DFT results

Compound, Symmetry, System, Functional, Remark, Result, measured
Fe2Co, Fmmm, "(010)-oriented surface, thickness t = 4.0 Å", PET-OMat-S (machine-learned potential), -, surface energy σ 2.39 J/m^2, -
In3AlO6, Cm, -, PBEsol, -, m_h* (harmonic average over directions) 1.515 mₑ, -
ZrSn2S6, C2/m, "2D slab, N = 2 layers", r2SCAN+D3(BJ), -, VBM depth below vacuum 6.94 eV, -
InGaAlN3, P3m1, -, PBEsol, -, unit-cell parameter a 3.263 Å; lattice constant c 16.09 Å, -
alpha-V2O5, Pmmn, "sheet, 2 layers", PBE+D3(BJ), -, cleavage energy E_cl 0.43 J/m^2, -
MgZn3O4, Amm2, "neutral Mg vacancy, 32-atom cell", LDA, -, net spin magnetisation per cell 1.958 μB; maximum local spin moment 0.254 μB, -
MnP-type platinum silicide, -, "Sb replacing Si (Sb_Si), with 12.5% antimony", PBE, -, average DOS within approximately ±0.4 eV of the Fermi level 0.302 states/eV per atom, -
Ba2Ge, Pnma, "Al replacing Ge (Al_Ge), substitution level 1/8", PET-OMat-S+D3(BJ) (machine-learned potential), -, substitution energy E_sub 1.59 eV, -
HfZr3N4, Pm-3m, -, PET-OMat-S (machine-learned potential), -, incompressibility 243 GPa, -
HgGeN2, P3m1, "Li substituting for Hg, 11.1% Li", PBEsol, doubtful, average DOS within approximately ±0.4 eV of the Fermi level 0.190 states/eV per atom, -
CoCuAl, P3m1, -, MACE-MPA-0 (machine-learned potential), without LO-TO splitting, highest phonon wavenumber at q = 0 (without LO–TO splitting) 284 1/cm, -
Li4ZrPbO6, C2, -, PBE, -, calculated density 5.439 g/cm^3; ⟨d_NN⟩ 2.088 Å; unit-cell parameter a 5.500 Å; unit-cell parameter b 9.211 Å; lattice constant c 5.489 Å; lattice angle β of the conventional cell 112.0 °, -
Nb2SiC, P4/mmm, "(110)-oriented surface, thickness t = 7.3 Å", PBE, -, ⟨d_NN⟩ 2.285 Å; geometric slab thickness excluding atomic radii 5.907 Å; smallest interatomic separation 2.088 Å, -
Au3Y3Se4S2, R3, -, PBE, -, incompressibility 41 GPa, -
Co3Cu2, C2/m, "(001) surface, 7.9 Å film", PBE, doubtful: it includes the strain energy of another functional's geometry, surface energy σ 2.36 J/m^2, -
Pb2O3, P21/c, "(010) surface, 8.6 Å film", PBE, -, electron affinity (EA) 4.31 eV, -
CoPt3Ni2, P4/mmm, -, PBEsol, -, magnetization M 0.70 Bohr magnetons per atom, -
Au2Hg6SO3, Pmm2, -, LDA, doubtful: it includes the strain energy of another functional's geometry, formation enthalpy -0.12 eV/atom, -
lanthanum oxysulfide, C2/m, "neutral O monovacancy (V_O), biaxially strained by +1.2% in the (10-10) plane, supercell of 30 atoms, pure-element chemical potentials", PBEsol, -, E_f 6.32 eV, -
Nb2W2Mo, C2/m, "(100)-oriented surface, thickness t = 13.2 Å", PBE, -, ⟨d_NN⟩ 2.661 Å; geometric slab thickness excluding atomic radii 11.42 Å; smallest interatomic separation 2.541 Å, -
GeZrO4, Cmmm, "(010)-oriented surface, thickness t = 13.4 Å", r2SCAN, -, VBM depth below vacuum 7.67 eV, -
Cd2SeTe, R3m, -, HSE06@PBE, -, computed widest band gap in the vicinity of the Fermi level 1.022 eV; computed energy separation between the highest filled and lowest empty states 1.022 eV, -
BaMgSi, P4/nmm, "(100)-oriented surface, thickness t = 9.2 Å", r2SCAN, -, ⟨d_NN⟩ 2.912 Å; geometric slab thickness excluding atomic radii 7.124 Å; smallest interatomic separation 2.677 Å, -
Pb2CdS2Se, P-3m1, "(10-10)-oriented surface, thickness t = 3.6 Å", PW91, -, electron affinity (EA) 3.97 eV, -
MoSeTe, P63mc, "sheet, 1 layer", r2SCAN+rVV10, doubtful, VBM depth below vacuum 5.75 eV, -
GeSiN2O, P21, "(001)-oriented surface, thickness t = 4.8 Å", LDA, doubtful: it includes the strain energy of another functional's geometry, surface energy σ 1.67 J/m^2, -
Na3Li5Se4, P-43m, -, MACE-MPA-0 (machine-learned potential), -, elastic-constant Debye temperature T_D 277.1 K, -
orthorhombic germanium monosulfide, -, "2D slab, 1L nanosheet", vdW-DF-C09, doubtful: it relaxed to a cell whose proportions differ from the given one's by over 8%, m_h* (harmonic average over directions) 0.210 mₑ, -
wurtzite lithium fluoride, -, "Cl replacing F (Cl_F), substitution level 1/18", PBEsol+D3(BJ), -, computed widest band gap in the vicinity of the Fermi level 6.612 eV; computed energy separation between the highest filled and lowest empty states 6.612 eV, "undoped LiF (Fm-3m): band gap 13.7 eV (single crystal, optical absorption)"
CuOsO3, R-3c, "Au replacing Cu (Au_Cu), substitution level 1/8", PBE, -, average DOS within approximately ±0.4 eV of the Fermi level 0.706 states/eV per atom, -
cesium cadmium fluoride, R-3m, "Au replacing Cd (Au_Cd), doped with 25% gold, biaxially strained by +3% in the ordered crystal's own (111) plane", PBE+D3, -, computed widest band gap in the vicinity of the Fermi level 1.048 eV; computed energy separation between the highest filled and lowest empty states 0.598 eV, -
tantalum arsenide, -, "slab model of the (100) surface, approximately 9 Å thick, with Si on the outermost As sites", PBE, -, average DOS within approximately ±0.2 eV of the Fermi level 0.684 states/eV per atom, -